Calculated properties

## LiNbO3-type zinc metagermanate [R3c, No. 161]
WC results
computed direct band gap: 1.747 eV

## NaNbO₂ [R3m, No. 160]
HSE06 results
computed direct band gap: 2.470 eV

## HfZrNiS₄ [Cm, No. 8], (001) plane strained biaxially by +2%, remaining dimensions unchanged
HLE16 results
computed direct band gap: 0.338 eV

## RbK₂TlBr₄ [P2/m, No. 10], +2.4% isotropic strain within the (001) plane
GLLB-SC results
computed direct band gap: 6.543 eV

## KIF [I4/mmm]
DD-RSH-CAM results
computed direct band gap: 4.193 eV

## TiZr₂Se₃S₃ [P1, No. 1], in the HfZr₂Se₃S₃ lattice
HISS results
computed direct band gap: 1.952 eV

## 2H-WS2 [P63/mmc], +1% uniaxial strain along [11-20]
LC-ωPBE results
computed direct band gap: 5.987 eV
lab value: unstrained WS2 (P63/mmc): smallest direct gap = 1.98 eV (300 K, A exciton transition energy, exciton binding not added)

## LaYCu2O4 [P-3m1]
MN12-SX results
computed direct band gap: 3.938 eV